DFT results

crystal; symmetry; case; functional; enthalpy of formation [eV atom⁻¹]
orthorhombic In2Al2CuNiCo2; Pmm2; superlattice, 1/1 stacking; SevenNet-0 (machine-learned potential); -0.18
tetragonal ordered Ba0.5Sr0.5Se2Te; P-4; superlattice, 1/1 stacking; MACE-MPA-0 (machine-learned potential); -1.00